PBEsol+D3 gives CsKPbF6 (P3m1) (-1% biaxial strain in the (0001) plane) a ΔE vs. the undeformed cell of 0.624 meV/atom and a half-trace of the in-plane stress tensor (compression negative) of -0.502 GPa.
rev-vdW-DF2 predicts that GeH$_3$Cl (#36) has a lowest zone-center optical phonon frequency (negative if imaginary) of 49.99 cm-1.